Computed values

vdW-DF2 predicts that hexagonal Au4C2N3F3 (P-62m, No. 189) has a formation energy from the elements of 0.39 eV per atom.

PET-MAD-S 1.6 (machine-learned potential) predicts that rhombohedral Au4C3 (R-3m, No. 166) (remark: doubtful: it relaxed to a cell whose proportions differ from the given one's by over 8%) has a formation energy from the elements of 1.69 eV per atom.

vdW-DF-C09 predicts that trigonal Ga2In4NSb5 (P3m1, No. 156) has a formation energy from the elements of 0.06 eV per atom.

PET-OMat-S (machine-learned potential) predicts that trigonal SnPb3C2 (P-3m1, No. 164) (remark: doubtful: it relaxed to a cell whose proportions differ from the given one's by over 8%) has a formation energy from the elements of 0.86 eV per atom.